| compound | space group | case | functional | remark | result |
|---|---|---|---|---|---|
| the gas-phase dissociative ionization e⁻ + Rh(Me-amd)(CO) → Rh(CO)⁺ + Me-amd + 2 e⁻ | - | Me-amd: N,N'-dimethylacetamidinato | r²SCAN-D4//ωB97X-D3(BJ) | not checked against measurements | thermochemical threshold energy at 0 K 11.20 eV |
| a-InGaO (In:Ga = 1:2) | - | Ga atom (neighbours O at 1.79, 1.84 and 1.91 Å; nearest metal Ga at 2.85 Å; 1.88 Å from the defect) with the most spin in its sphere at an O vacancy (charge +1; the missing O was bonded to 2 Ga; nearest metals Ga at 1.7 Å, Ga at 1.9 Å, Ga at 2.6 Å, In at 3.3 Å and In at 3.6 Å) | r2SCAN | a learned potential made the glass; this form is never the stable one in HSE06 | net s spin on the atom (in its PAW sphere) 0.061 electrons; net p spin on the atom (in its PAW sphere) 0.094 electrons; net d spin on the atom (in its PAW sphere) 0.011 electrons |
| BBB adspecies on the Si-terminated (011) surface of IrSi (cell axes b < a < c) | - | - | rev-vdW-DF2 | - | shortest bond from adsorbate B to surface Si 2.02 Å; shortest bond from adsorbate B to surface Ir 2.10 Å; longest B-B bond length within the adsorbate 1.68 Å |
| alpha-quartz SiO₂ | - | Hᵢ–B_Si pair, charge 0, C1 symmetry, local vibrational mode: the 6th highest of 7, in a phonon gap | r2SCAN | - | share of the mode's kinetic energy (on an O 0.97 Å from the defect's H) 0.29; share of the mode's kinetic energy (on a nearby Si, the highest in share of 3 such) 0.19; share of the mode's kinetic energy (on an O 1.38 Å from the defect's B) 0.10; share of the mode's kinetic energy (on the defect's B) 0.09; share of the mode's kinetic energy (on a nearby Si, the 2nd highest in share of 3 such) 0.07; share of the mode's kinetic energy (on the defect's H) 0.07 |
| gas-phase dissociative electron attachment e⁻ + MoOCl(OMe) → MoO(OMe) + Cl⁻ | - | - | ωB97M-V//ωB97X-D3(BJ) | not checked against measurements | thermochemical threshold energy at 0 K 0.76 eV |
| clean silicon (001) 2×1 surface with SB steps of the rebonded type | - | reaction PH3(g) → PH2* + H* (dissociative adsorption) at the two atoms of the upper terrace's last dimer (bare Si and bare Si), A = 4.73 nm² per surface cell | rev-vdW-DF2//r²SCAN+rVV10 | not checked against measurements; a bare dimer is flat rather than buckled in some state; the steps were kept buckled, though a level form with spins is lower in some methods | adsorption energy before reaction (negative if bound) -1.11 eV |
| gas-phase dissociative electron attachment e⁻ + Ni(vtms)(CO)2 → Ni(vtms)(CO)⁻ + CO | - | vtms: vinyltrimethylsilane | B2GP-PLYP-D3(BJ)//ωB97X-D3(BJ) | not checked against measurements; the double hybrid and the other functionals disagree; spin-contaminated | thermochemical threshold energy at 0 K 2.87 eV |
| Si2Cl6 adsorbed on hydroxylated wurtzite ZnO(10-10), with 3.0 terminal OH, 3.0 bridging OH and 3.0 H2O per nm² | - | coverage 0.75 per nm², reacted: split into Si2Cl5 (on O) and Cl (unbound), 1 Si-Cl bond opened | ωB97M-V//r²SCAN+rVV10 | not checked against measurements; other products may be lower | reactive adsorption energy from the gas (negative if exothermic) -2.11 eV |
| cluster of 6 aluminum atoms on an octahedrally coordinated (1T) PtSe₂ monolayer | - | unreacted adsorbed state | PBEsol | the same calculation in r2SCAN+rVV10 missed its lab check; a larger cell may hold a lower, longer shape; rests on an intact structure that is metastable against reacting with the surface | energy of the heaped or upright form less the flat-lying form -0.45 eV |
| monoclinic HfO2 | P21/c | interstitial Co, charge +3, spin 1, about Ci symmetry, nucleus: Hf with 7 O at 2.02 to 2.22 Å and 1 Co at 2.59 Å, 2.59 Å from the atom with the most spin, mean of 2 alike | HSE06 | hardly checked against measurements for such a metal; the isotropic part lacks core polarization | principal ¹⁷⁷Hf hyperfine value (smallest in size) -0.75 MHz; principal ¹⁷⁷Hf hyperfine value (middle in size) -1.50 MHz; principal ¹⁷⁷Hf hyperfine value (largest in size) -1.91 MHz |
| clean (110) surface of tungsten | - | trichloro(cyclopentadienyl)hafnium adsorbed, A = 1.13 nm² per cell | transition-state theory on r²SCAN+rVV10 | the adsorbed molecule has a nearly broken bond | Arrhenius activation energy of molecular desorption (250 °C) 3.20 eV; log10 of the prefactor of molecular desorption in s⁻¹ (250 °C) 18.3; log10 of the rate constant of molecular desorption in s⁻¹ (150 °C) -19.9; log10 of the rate constant of molecular desorption in s⁻¹ (250 °C) -12.6; log10 of the rate constant of molecular desorption in s⁻¹ (350 °C) -7.7; log10 of the rate constant of molecular desorption in s⁻¹ (450 °C) -4.1 |
| HfSiO4 | I41/amd | Si on Hf's site, in its lowest form at each charge | r2SCAN | not checked against measurements | relaxation volume (charge -1, Fermi level at the valence band top) 2.4 Å³; relaxation volume (charge -1, Fermi level at the conduction band bottom) -1.5 Å³ |
| AlN(101̄0) surface with each top-layer Al capped by one NH₂ and each top-layer N by one H | - | band of the antisymmetric C-H stretch of CH3 bonded to C (6 modes per cell) at the reacting site after the step N-H* + Hf(NEtMe)4 → N-Hf(NEtMe)3* + HNEtMe, in-plane cell area of 0.9 nm² | PBEsol | the product may have lower forms | mean length of the stretching bonds 1.104 Å |
| cubic BAs | F4̄3m | Co_B, q = -1, spin state 2S = 3 | HSE06 | its small supercell probably lowers the symmetry; from a small supercell, whose images affect the defect strongly | distance from Co to As (the 4 nearest As) 2.23 Å; stretching force constant between Co and As (the 4 nearest As) 12.1 eV/Å² |
| o-Hf₀.₅Zr₀.₅O₂ (Pca2₁, polar) | - | ε_biax = -1%, (111) film, one Hf₁₆Zr₁₆O₆₄ SQS, monodomain, axes: 1 long, 3 along P (P = 0 in fluorite) | r²SCAN+rVV10 | - | clamped-ion piezoelectric constant e33 0.65 C/m²; internal-strain part of the piezoelectric constant e33 -2.32 C/m²; clamped-ion elastic constant C33 449 GPa |
| gaseous Rh(OMe)3 | - | name: trimethoxorhodium | ωB97M-V//ωB97X-D3(BJ) | - | Rh 4d share of the extra electron's orbital in the relaxed anion 73 %; O 2p share of the extra electron's orbital in the relaxed anion 17 %; Rh 5s share of the extra electron's orbital in the relaxed anion 4 %; root-mean-square radius of the extra electron's orbital in the relaxed anion 1.4 Å |
| C2H2 adsorbed on Al/Ir-terminated IrAl(110) | - | - | rev-vdW-DF2 | - | shortest bond from adsorbate C to surface Ir 2.10 Å; shortest bond from adsorbate C to surface Al 2.27 Å; C-H bond length within the adsorbate 1.10 Å; C-C bond length within the adsorbate 1.40 Å |
| gas-phase dissociative electron attachment e⁻ + SiCpMe2 → SiCpMe⁻ (rearranged) + CH3 | - | - | r²SCAN-D4//ωB97X-D3(BJ) | not checked against measurements | thermochemical threshold energy at 0 K 1.68 eV |
| loss of a C atom from CCC* to give C2* + C* on an Al-terminated θ-CuAl₂(001) slab | - | - | RPBE//rev-vdW-DF2 | not checked against measurements; the surface itself rearranges | reaction energy (each species adsorbed separately) 0.15 eV |
| amorphous-phase LaAlO₃ | - | reaction La-O + NH3 → La-NH2 + H-O of one molecule with one La-O bond, single 2.79 Å bond chosen for low ETS, 6 O around the attacked La and 4 La around the leaving O, whose other bonds make 87°, 127° and 130° with this one | PBE0-D3(BJ) on r²SCAN+rVV10 geometries | barely checked against measurements; a learned potential made the glass; other bonds change too; probably about 0.2 eV too low, to judge by coupled cluster on molecules; the search is unsure in glasses with a metal; the attacked bond doesn't fully break | transition-state energy (relative to the free gas and the empty glass) -0.56 eV; activation barrier (from the molecule's lowest state beside the bond) 0.45 eV |
| orthorhombic Hf0.5Zr0.5O2(100) on amorphous Al2O3 | - | interstitial H (charge -1; 2.3 Å into the amorphous Al2O3 from the interface; nearest its centre are H at 0.0 Å, Al at 1.7 Å and Al at 1.7 Å) in a stack | PBEsol on HSE06 geometries | atoms' shifts narrowly missed their lab check; one small model of the interface; the alloy is an ordered stand-in; includes a wider rearrangement of the stack; atoms move off their sites | initial-state Al 2p binding-energy shift caused by the defect (one atom 1.7 Å from the defect's centre, the lower in value of 2 sorts there) -0.48 eV; initial-state Al 2p binding-energy shift caused by the defect (one atom 1.7 Å from the defect's centre, the higher in value of 2 sorts there) -0.29 eV; initial-state O 1s binding-energy shift caused by the defect (one atom 2.4 Å from the defect's centre, the lower in value of 2 sorts there) -0.88 eV; initial-state O 1s binding-energy shift caused by the defect (one atom 2.4 Å from the defect's centre, the higher in value of 2 sorts there) -0.15 eV; initial-state O 1s binding-energy shift caused by the defect (one atom 2.5 Å from the defect's centre, the lower in value of 2 sorts there) -0.40 eV; initial-state O 1s binding-energy shift caused by the defect (one atom 2.5 Å from the defect's centre, the higher in value of 2 sorts there) -0.33 eV |
| rutile TiO₂ codoped with 1 Al_Ti and 1 Ta_Ti per 8 f.u. | - | pseudomorphic (101) film on RuO₂, lowest-energy arrangement identified, space group P1, parent rutile axes, single-domain constant-strain response at 0 K | r²SCAN+rVV10 with PBEsol's Born charges and ε∞ | this method missed its lab check; for one orientation of the dopants; undoped rutile TiO2 comes out much too soft | mean static permittivity 101; static permittivity normal to the film 105; static permittivity along a 121; static permittivity along b 97.2; static permittivity along c 85.0 |
| formation of Rh(C₂H₅)ClI(PF₃) from RhCl(PF₃) and CH₃CH₂I by gas-phase oxidative addition | - | - | ωB97X-D3(BJ) | - | C-I distance (broken bond, in the product) 3.39 Å; C-I Mayer bond order (broken bond, in the product) 0.00; Rh-C distance (new bond in the product) 1.99 Å; Rh-C Mayer bond order (new bond in the product) 1.02; Rh-I distance (new bond in the product) 2.58 Å; Rh-I Mayer bond order (new bond in the product) 0.96 |
| an O vacancy in amorphous InGaZnO4 | - | 168-atom sample no. 2, Fermi level at the conduction band minimum, against ½O2 | DD-PBE0 | a learned potential made the glass; not checked against measurements | lowest formation energy plus long-range migration barrier (charge +2) 4.30 eV |